First-principles data

crystal & case & theory & remark & 0 K thermochemical limit for the reaction [eV] \\
\hline
dissociation of an isolated SnH2(OH)2 molecule into SnH(OH)2 and H⁻ upon capture of a free electron & - & r²SCAN-D4//ωB97X-D3(BJ) & not checked against measurements & 2.23 \\
gas-phase DEA reaction CrI$_3$ + e⁻ → CrI$_2$⁻ + I & - & PBE0-D3(BJ)//ωB97X-D3(BJ) & not checked against measurements & -1.37 \\
gas-phase dissociative ionization e⁻ + i-C3F7 → C3F6 + F⁺ + 2 e⁻ & parent molecule: heptafluoroisopropyl radical & B2GP-PLYP-D3(BJ)//ωB97X-D3(BJ) & not checked against measurements & 20.15 \\
gas-phase ion-pair formation e⁻ + Ru(CO)4(thf) → Ru(CO)3(thf)⁻ + CO⁺ + e⁻ & thf: tetrahydrofuran & PBE0-D3(BJ)//ωB97X-D3(BJ) & not checked against measurements & 14.36 \\
gas-phase dissociative electron attachment e⁻ + SiMe2(iBu) → SiMe2⁻ + iBu & - & r²SCAN-D4//ωB97X-D3(BJ) & not checked against measurements & 2.00 \\
gas-phase dissociative ionization e⁻ + Mo(MeCp)(NO) → Mo(MeCp) + NO⁺ + 2 e⁻ & - & B2GP-PLYP-D3(BJ)//ωB97X-D3(BJ) & not checked against measurements; a ground state's spin is unsure; spin-contaminated & 12.69 \\
dissociative electron capture by gaseous RhHCl to give RhH + Cl⁻ & - & ωB97M-V//ωB97X-D3(BJ) & not checked against measurements & -0.38 \\
dissociative electron capture by gaseous MoF$_4$Cl to give MoF$_4$ + Cl⁻ & - & r²SCAN-D4//ωB97X-D3(BJ) & not checked against measurements & -0.56 \\